First-principles data

inward diffusion of F at the Si-terminated Mo3Si(110) surface (1.5 F atoms/nm², from its most stable site up to 2.15 Å deep to that 2.15 to 4.3 Å deep) was studied in BEEF-vdW on rescaled rev-vdW-DF2 geometries (remark: not checked against measurements), where its overall electronic energy barrier (w/o ZPVE) equals 0.56 eV.

Within PBEsol ΔSCF on r2SCAN+rVV10 geometries, a surface Si atom (bonded to 3 Co and 2 Si, and to O of the adsorbate; level with the adsorbate-free surface's top heavy atom) beside intact adsorbed N2O on bare CoSi2(111), ending in a Si-Co-Si trilayer (coverage 0.91 per nm²) (remark: its lab check passed, but had no case like this; at best metastable, as a reacted form is lower) is found to have a BE(Si 2p3/2) relative to the Fermi edge with single-line experimental calibration of 99.66 eV and a binding energy offset of the silicon 2p3/2 photoemission peak from the substrate's own peak of 0.08 eV.

Within r2SCAN ΔSCF on HSE06 geometries, an O atom (bonded to 2 Si at 1.67 to 1.81 Å and 1 Al at 1.89 Å; 4.6 Å from the defect's centre; 0.5 Å into the amorphous Al2O3 from the interface) at an O vacancy (charge +2; 1.7 Å into the amorphous SiO2 from the interface) in a stack of a-Al2O3/a-SiO2 stack (remark: atoms' shifts narrowly missed their lab check; one small model of the interface; atoms move off their sites; not converged with the cell's size) is found to have a ΔBE (O 1s, same atom, with defect minus without) of 3.80 eV.

Within r2SCAN+rVV10, the reaction Si-O + HBr → Si-Br + H-O of one molecule with one Si-O bond in amorphous organosilicate dielectric (SiCOH) with a CH2 bridge fraction of 0.25 (model composition Si32C16O48H32) (one 1.6 Å bond taken as typical, in a 158° Si–O–Si linkage with 4 O on the attacked Si and 2 Si on the leaving-group O, reactant state with the molecule nearby) (remark: the glass is a bond-switching model) is found to have a d(Si–O) between the attacked and leaving atoms of 1.60 Å, a d(Si–Br) between the attacked atom and the Br from the molecule of 4.47 Å, a Br(molecule)–H(transferred) distance of 1.43 Å and a d(O_leaving–H_transferred) of 3.88 Å.

Within PBEsol, Rh_2/(2×1)-O/Mo(110) (θ_O = 0.5 ML, O at 3-fold hollow sites) (minimum-energy geometry found, adsorbate–surface reaction allowed) (remark: the same calculation in r2SCAN+rVV10 missed its lab check; may include a change of the surface itself; it reacts with the surface, and a lower structure may well be missing) is found to have a per-atom dissociation energy of the supported cluster into isolated adatoms of 0.17 eV, an E/atom above the bulk metal of 0.89 eV and a mean adsorption energy per atom relative to free atoms (positive = exothermic) of 5.78 eV.

Within r2SCAN with HSE06 band edges + a polaron self-interaction correction, Gd_Zr in polar orthorhombic ZrO2 (remark: a charge may not be stable; the host's gap may be too narrow; the carriers probably lie mostly on the host's atoms; this method missed its lab check; 4f levels left out) is found to have an E(-1/0) - E_VBM of 0.73 eV and an E_CBM - E(-1/0) of 4.77 eV.

Within r2SCAN on r2SCAN+rVV10 geometries, a surface Al atom (bonded to 6 Ru and 4 Al, and to Cl of the adsorbate; level with the adsorbate-free surface's top heavy atom) beside reacted SiH3Cl (split into SiH (on Ru), 2 × H (on Ru) and Cl (on Al and Ru)) on bare RuAl(110) (coverage 1.00 per nm²) (remark: other products may be lower) is found to have a Q_Bader of Al (ground state) of 2.00 e and a Bader atomic charge q(Al) in the core-hole final state, hole charge counted of 0.61 e.

The N_i-H_i associate in hexagonal GaN (charge 0, atom: N with 1 N at 1.44 Å and 2 Ga at 1.86 Å, bonded to the defect's own N) was studied in r2SCAN, where its QTAIM atomic charge of N in the ground state equals -1.10 e and its N Bader charge variation ΔQ with respect to the perfect lattice equals 0.51 e.

Within LAK on r2SCAN geometries, an O atom (bonded to 4 Zn; 3.17 Å from the defect) at an O vacancy holding two H (charge 0; as two H on metals; the missing O was bonded to 1 Ga and 2 Zn; nearest metals Zn at 1.8 Å, Zn at 1.9 Å, Ga at 2.4 Å, Zn at 3.3 Å and Ga at 3.3 Å) in amorphous InGaZnO_x (In/Ga/Zn molar ratio 1/1/4) (remark: such values missed their lab check; a learned potential made the glass) is found to have a C_Q(¹⁷O) of 1.54 MHz.

the Σ11 (77-1)/(-5-57)[1-10] asymmetric tilt grain boundary in diamond-cubic Ge was studied in r2SCAN (remark: not checked against measurements; a lower structure may exist; may depend on the cell's size), where its work of separation equals 1.93 J m⁻².

atomic F adsorbed on Co(0001), with a full layer of H in fcc hollows (coverage 1.19 per nm²) was studied in r2SCAN+rVV10 (remark: at best metastable, as a reacted form is lower in r2SCAN+rVV10), where its shortest F-Co bond length between adsorbate and surface equals 2.06 Å.

Within ωB97M-V//ωB97X-D3(BJ), gaseous NbFCl4 (name: tetrachlorofluoroniobium) is found to have a Cl 3p character of the orbital vacated on vertical ionization of 99 % and an rms radius of the orbital vacated by ionization without geometry relaxation of 2.0 Å.